First-principles data

At the r2SCAN molecular dynamics level, a primary knock-on fluorine atom in AlF$_3$ (α-AlF$_3$, 2-fold coordinated by Al, 176-atom supercell at 0 K, recoil along [-0.74 -0.26 1 0.58], 97° from the nearest bond direction, impact parameter 0.1 Å to the F atom 2.9 Å ahead) (remark: not checked against measurements) shows an energy stored in the relaxed damage (after a recoil of 24.8 eV) of 5.54 eV.

At the HSE06 on r2SCAN geometries level, a primary knock-on silicon atom in SiO$_2$ (alpha-quartz phase, 4 bonds to O, simulation cell of 180 atoms at 0 K, initial velocity roughly 3° from [11-20] and 56° from head-on to a bonded neighbour, Si atom 4.9 Å forward along that line and 0.3 Å off it, one run with recoil energy 35.7 eV) (remark: not checked against measurements) shows an energy stored in the relaxed damage of 7.24 eV.

According to HSE06 on r2SCAN geometries, a primary knock-on gallium atom in GaSb [F-43m] (single 14.3 eV recoil event, 4 Sb nearest neighbours, 144-atom supercell at 0 K, initial velocity ~3° from [111] and 3° from the vector to one of those neighbours, aimed to miss the Sb atom 2.6 Å ahead by 0.1 Å) (remark: not checked against measurements) has an energy stored in the relaxed damage of 4.66 eV.

According to PBEsol on r2SCAN geometries, a recoiling N atom in BN (hexagonal BN structure, bonded to 3 B, 192-atom cell at 0 K, at r2SCAN+rVV10's lattice, kicked about 3° off [11-20], 33° from pointing at a bonded neighbour, on a line that passes 0.1 Å from the N atom 2.5 Å ahead, one trajectory after a recoil of 32.6 eV) (remark: not checked against measurements) has an energy stored in the relaxed damage of 9.45 eV.

At the r2SCAN level, a primary knock-on oxygen atom in InGaZnO$_4$ (layered, Ga/Zn-ordered structure, axes b < a < c, bonded to 3 In and 1 Zn, 182-atom cell at 0 K, kicked about 3° off [001], 60° from pointing at a bonded neighbour, on a line that passes 1.7 Å from the Zn atom 4.1 Å ahead, one trajectory after a recoil of 14.3 eV) (remark: not checked against measurements) shows an energy stored in the relaxed damage of 5.98 eV.

At the RPBE on r2SCAN geometries level, a primary knock-on nitrogen atom in Si$_2$N$_2$O (single 15.7 eV recoil event, 200-atom sinoite supercell with a > b > c at 0 K, struck atom 3-fold coordinated by Si, momentum directed away from a bond partner and tilted approx. 3° from that bond, at 60° to the direction of a bonded atom and 14° to the c axis, initial line of flight passing 1.1 Å from the N atom 2.5 Å ahead) (remark: not checked against measurements) shows an energy stored in the relaxed damage of 7.98 eV.